First-principles data

## beta-Si3N4 (P63/m), Sb on Si's site, net spin 1 μB at charge -2 and 0 μB at charge -3
DD-r²SCAN results
remark: it has rearranged away from the named sites; such values missed their lab check
vertical photoionization energy for electron emission from charge state -3: 2.69 eV
Eem for hole capture at q = -3 (vertical, if radiative): 4.26 eV